First-principles data

cubic-derived (Fm-3m) ZrO2 (110) film with 8 layers of metal ions and vacuum on both sides, 2 H2O adsorbed on each surface per 36 Å² cell
functional: r2SCAN+rVV10
remark: not checked against measurements; the film left that phase as it relaxed, and what it became depends on the search
mean cation Bader charge in cation layer 1 (counted from the surface, mean of both faces): 2.66 e
mean cation Bader charge in cation layer 2 (counted from the surface, mean of both faces): 2.68 e
mean cation Bader charge in cation layer 3 (counted from the surface, mean of both faces): 2.68 e
mean cation Bader charge in cation layer 4 (counted from the surface, mean of both faces): 2.68 e

m-HfO2 (-101) slab in vacuum (P21/c, 8 cation layers), both in-plane lattice parameters strained by -3%, bare faces
functional: r2SCAN+rVV10
remark: not checked against measurements
mean cation Bader charge in cation layer 1 (counted from the surface, mean of both faces): 2.59 e
mean cation Bader charge in cation layer 2 (counted from the surface, mean of both faces): 2.64 e
mean cation Bader charge in cation layer 3 (counted from the surface, mean of both faces): 2.64 e
mean cation Bader charge in cation layer 4 (counted from the surface, mean of both faces): 2.64 e

unsupported (001) nanosheet comprising 2 cationic layers of antipolar Pbca-Hf0.5Zr0.5O2, indices in the a, b, c = 10.0, 5.2, 5.1 Å setting, Hf/Zr alternating plane by plane, adsorbate-free
functional: r2SCAN+rVV10
remark: not checked against measurements; the film left that phase as it relaxed, and what it became depends on the search
mean cation Bader charge in cation layer 1 (counted from the face with the higher vacuum level): 2.58 e
mean cation Bader charge in cation layer 2 (counted from the face with the higher vacuum level): 2.60 e